Crystal; Space group; Case; Functional; Result
ordered TaGe₀.₅Si₁.₅; C2; -; SevenNet-0 (machine-learned potential); volume 15.3 Å³/atom
SnSSe; -; 2D slab; HSE; computed band gap 1.71 eV